Calculated properties

PBEsol+D3(BJ) gives Cu4Ge2SeSTe4 (space group Cm, no. 8) (remark: doubtful: it includes the strain energy of another functional's geometry) an alloy formation enthalpy from the Imm2 parent compounds Cu2GeSeTe2 and Cu2GeSTe2 of 1.243 meV/atom.